First-principles data

1. tetragonal zirconium orthogermanate (ZrGeO₄) (space group No. 141): MACE-MPA-0 (machine-learned potential) Hill shear modulus 76.68 GPa, E_Hill 202.6 GPa, second-order elastic constant C11 320.9 GPa, second-order elastic constant C12 69.29 GPa, second-order elastic constant C13 135.8 GPa, second-order elastic constant C33 407.3 GPa
2. B1 zinc monoxide: LDA+U Hill shear modulus 92.67 GPa, E_Hill 243.2 GPa, second-order elastic constant C11 300.9 GPa, second-order elastic constant C12 173.6 GPa, second-order elastic constant C44 119.2 GPa; vs expt.: ZnO (P63mc): shear modulus 44.3 GPa; ZnO (wurtzite, P63mc): Young's modulus 124 GPa (Voigt average from measured single-crystal stiffnesses)
3. monoclinic GaBNP (space group No. 12): r2SCAN+rVV10 Hill shear modulus 48.69 GPa, E_Hill 121.4 GPa, isotropic Poisson ratio (VRH) 0.247
4. HfTiIr4Zn2 (space group I4mm): PET-OMat-S (machine-learned potential) Hill shear modulus 68.88 GPa, E_Hill 186.0 GPa, maximum phonon frequency at Γ (simulation cell) 299.5 cm⁻¹, relative energy taking the P4/mmm atomic ordering with 100% unlike-species pairs as zero 39.65 meV per atom, isotropic Poisson ratio (VRH) 0.350
5. orthorhombic NbW₂CoAl₂ (space group No. 51): SevenNet-0 (machine-learned potential) (remark: doubtful: it relaxed to a cell whose proportions differ from the given one's by over 8%) Hill shear modulus 49.32 GPa, E_Hill 137.1 GPa, isotropic Poisson ratio (VRH) 0.390, longitudinal acoustic velocity (polycrystalline average) 5.093 km/s, polycrystalline shear wave velocity 2.163 km/s, Debye characteristic temperature from elastic data 294.8 K
6. trigonal HgB₂C₈N₈ (space group No. 164): r2SCAN+D3(BJ) Hill shear modulus 5.81 GPa, E_Hill 15.68 GPa, second-order elastic constant C11 28.37 GPa, second-order elastic constant C12 16.54 GPa, second-order elastic constant C13 9.08 GPa
7. rhombohedral KNaBeGeBr₆ (space group No. 146): PET-MAD-S 1.6+D3(BJ) (machine-learned potential) Hill shear modulus 3.44 GPa, E_Hill 9.52 GPa, second-order elastic constant C11 22.00 GPa, second-order elastic constant C12 12.61 GPa, second-order elastic constant C13 10.25 GPa, second-order elastic constant C33 15.74 GPa
8. orthorhombic ordered In₀.₂Ga₀.₈P₀.₄As₀.₆ (space group No. 44): PET-OMAD-S (machine-learned potential) Hill shear modulus 36.09 GPa, E_Hill 91.72 GPa, isotropic Poisson ratio (VRH) 0.271, Vickers hardness HV from an empirical formula 5.450 GPa, longitudinal acoustic velocity (polycrystalline average) 4.799 km/s, polycrystalline shear wave velocity 2.691 km/s
9. monoclinic KInAs (space group No. 12), constrained to the RbInAs lattice: PBEsol Hill shear modulus 11.36 GPa, E_Hill 28.15 GPa, isotropic Poisson ratio (VRH) 0.239, longitudinal acoustic velocity (polycrystalline average) 2.914 km/s, polycrystalline shear wave velocity 1.706 km/s
10. rhombohedral PuO (space group No. 166): PBEsol Hill shear modulus 99.42 GPa, E_Hill 248.1 GPa, second-order elastic constant C11 296.2 GPa, second-order elastic constant C12 75.47 GPa, second-order elastic constant C13 124.3 GPa, second-order elastic constant C33 234.0 GPa
11. monoclinic Li₂CdSiSe₃Te (space group No. 8), 0.5 GPa: PBEsol Hill shear modulus 13.47 GPa, E_Hill 36.10 GPa, isotropic Poisson ratio (VRH) 0.340, longitudinal acoustic velocity (polycrystalline average) 3.560 km/s, polycrystalline shear wave velocity 1.752 km/s
12. orthorhombic MnCuSn (space group No. 62): PET-OMat-S (machine-learned potential) Hill shear modulus 24.04 GPa, E_Hill 64.87 GPa, maximum phonon frequency at Γ (simulation cell) 219.5 cm⁻¹, isotropic Poisson ratio (VRH) 0.349, longitudinal acoustic velocity (polycrystalline average) 3.619 km/s, polycrystalline shear wave velocity 1.742 km/s
13. tetragonal LaAg₆Si₂ (space group No. 123): PBEsol (remark: doubtful) Hill shear modulus 39.54 GPa, E_Hill 105.9 GPa, second-order elastic constant C33 138.2 GPa, isotropic Poisson ratio (VRH) 0.339, longitudinal acoustic velocity (polycrystalline average) 4.344 km/s, polycrystalline shear wave velocity 2.143 km/s
14. tetragonal Au₆NiBi (space group No. 123): PET-OMat-S (machine-learned potential) Hill shear modulus 5.62 GPa, E_Hill 16.57 GPa, second-order elastic constant C11 126.3 GPa, second-order elastic constant C12 110.8 GPa, second-order elastic constant C13 98.63 GPa, second-order elastic constant C33 123.6 GPa
15. Ag3PS4 (space group P-43m): PET-OMAD-S (machine-learned potential) Hill shear modulus 18.62 GPa, E_Hill 50.93 GPa, second-order elastic constant C11 81.41 GPa, second-order elastic constant C12 55.54 GPa, second-order elastic constant C44 23.76 GPa, isotropic Poisson ratio (VRH) 0.368
16. tetragonal Pt₇Co (space group No. 139): MACE-MPA-0 (machine-learned potential) (remark: not the ground state) Hill shear modulus 73.39 GPa, E_Hill 200.7 GPa, maximum phonon frequency at Γ (simulation cell) 196.1 cm⁻¹, isotropic Poisson ratio (VRH) 0.367, longitudinal acoustic velocity (polycrystalline average) 4.243 km/s, polycrystalline shear wave velocity 1.945 km/s
17. Hg2Be3Se3Te2 (space group Cm): MACE-MPA-0 (machine-learned potential) Hill shear modulus 24.86 GPa, E_Hill 65.12 GPa, isotropic Poisson ratio (VRH) 0.310, longitudinal acoustic velocity (polycrystalline average) 3.767 km/s, polycrystalline shear wave velocity 1.978 km/s, Debye characteristic temperature from elastic data 228.2 K
18. orthorhombic Ag₂CdSiS₄ (space group No. 31): PET-OMAD-S (machine-learned potential) Hill shear modulus 16.95 GPa, E_Hill 46.66 GPa, isotropic Poisson ratio (VRH) 0.376, longitudinal acoustic velocity (polycrystalline average) 4.273 km/s, polycrystalline shear wave velocity 1.905 km/s, Debye characteristic temperature from elastic data 230.0 K
19. rhombohedral TiMoN₂ (space group No. 166): MACE-MPA-0 (machine-learned potential) Hill shear modulus 114.0 GPa, E_Hill 301.0 GPa, second-order elastic constant C11 445.1 GPa, second-order elastic constant C12 195.2 GPa, second-order elastic constant C13 206.7 GPa, second-order elastic constant C33 398.3 GPa
20. orthorhombic Cs₃RbOBr₂ (space group No. 71): PBEsol Hill shear modulus 5.40 GPa, E_Hill 14.26 GPa, isotropic Poisson ratio (VRH) 0.321, longitudinal acoustic velocity (polycrystalline average) 2.285 km/s, polycrystalline shear wave velocity 1.173 km/s
21. hexagonal Sc₆PtTe₂ (space group No. 189): PET-OMAD-S (machine-learned potential) Hill shear modulus 38.87 GPa, E_Hill 99.94 GPa, second-order elastic constant C11 125.3 GPa, second-order elastic constant C12 63.90 GPa, second-order elastic constant C13 55.89 GPa, second-order elastic constant C33 102.1 GPa
22. Au2AlGaO4 (space group R-3m), on the lattice of Ag2AlGaO4: MACE-MPA-0+D3(BJ) (machine-learned potential) Hill shear modulus 61.86 GPa, E_Hill 164.6 GPa, second-order elastic constant C11 249.1 GPa, second-order elastic constant C12 105.2 GPa, second-order elastic constant C13 93.36 GPa, second-order elastic constant C33 401.9 GPa
23. tetragonal Sc₂FeAl₄Ga₂ (space group No. 139), constrained to the Sc₂FeAl₄Si₂ lattice: SevenNet-l3i5 (machine-learned potential) Hill shear modulus 28.06 GPa, E_Hill 77.83 GPa, second-order elastic constant C11 159.1 GPa, second-order elastic constant C12 89.55 GPa, second-order elastic constant C13 84.89 GPa, second-order elastic constant C33 199.5 GPa
24. trigonal sodium thiochromite (NaCrS₂) (space group No. 164), constrained to the NaRhS₂ lattice: PBEsol Hill shear modulus 40.14 GPa, E_Hill 99.91 GPa, second-order elastic constant C11 130.4 GPa, second-order elastic constant C12 39.13 GPa, second-order elastic constant C13 34.33 GPa, second-order elastic constant C33 112.5 GPa
25. cubic LiSmS₂ (space group No. 227): MACE-MPA-0 (machine-learned potential) Hill shear modulus 19.79 GPa, E_Hill 51.35 GPa, maximum phonon frequency at Γ (simulation cell) 273.2 cm⁻¹, relative energy E_rel (reference: R3̄m ordering) 9.269 meV per atom, isotropic Poisson ratio (VRH) 0.297, longitudinal acoustic velocity (polycrystalline average) 4.038 km/s
26. monoclinic BaYLiTe₃ (space group No. 11): MACE-MPA-0 (machine-learned potential) Hill shear modulus 17.44 GPa, E_Hill 43.86 GPa, isotropic Poisson ratio (VRH) 0.257, longitudinal acoustic velocity (polycrystalline average) 3.278 km/s, polycrystalline shear wave velocity 1.874 km/s, Debye characteristic temperature from elastic data 190.8 K
27. tetragonal Cs₂MgSnSe₄ (space group No. 121), constrained to the Cs₂MgSnTe₄ lattice: PBEsol Hill shear modulus 5.63 GPa, E_Hill 13.62 GPa, second-order elastic constant C11 14.85 GPa, second-order elastic constant C12 3.18 GPa, second-order elastic constant C13 -1.94 GPa
28. rhombohedral Ga₆BAs₇ (space group No. 160): MACE-MPA-0 (machine-learned potential) Hill shear modulus 35.40 GPa, E_Hill 90.81 GPa, second-order elastic constant C11 122.6 GPa, second-order elastic constant C12 48.12 GPa, second-order elastic constant C13 37.38 GPa, second-order elastic constant C33 136.1 GPa
29. rhombohedral GdYAs₂ (space group No. 166): PET-OMat-S (machine-learned potential) Hill shear modulus 44.04 GPa, E_Hill 109.2 GPa, second-order elastic constant C11 125.1 GPa, second-order elastic constant C12 35.37 GPa, second-order elastic constant C13 48.86 GPa, second-order elastic constant C33 112.5 GPa
30. hexagonal UPtSb (space group No. 194): r2SCAN (remark: doubtful) Hill shear modulus 21.54 GPa, E_Hill 61.08 GPa, second-order elastic constant C11 161.6 GPa, second-order elastic constant C12 152.9 GPa, second-order elastic constant C13 80.93 GPa, second-order elastic constant C33 173.7 GPa
31. RhRu6 (space group R-3m): PET-OMAD-S (machine-learned potential) Hill shear modulus 200.9 GPa, E_Hill 497.5 GPa, second-order elastic constant C11 605.6 GPa, second-order elastic constant C12 188.5 GPa, second-order elastic constant C13 160.3 GPa, second-order elastic constant C33 623.4 GPa
32. orthorhombic Gd₂Ni₈AlGe (space group No. 71): PET-OMat-S (machine-learned potential) Hill shear modulus 60.45 GPa, E_Hill 157.6 GPa, isotropic Poisson ratio (VRH) 0.304, longitudinal acoustic velocity (polycrystalline average) 4.994 km/s, polycrystalline shear wave velocity 2.652 km/s, Debye characteristic temperature from elastic data 364.1 K